First-principles data

crystal  system  theory  remark  shortest C(adsorbate)-Ti(surface) bond length [Å]  largest-magnitude change in C-H bond length on adsorption (signed) [Å]
CH₄ adsorbed on bare tetragonal SrTiO₃(001) with TiO₂ termination  molecular adsorbate, areal density 0.83 nm⁻²  r2SCAN+rVV10  the real surface's reconstruction is left out  2.84  0.006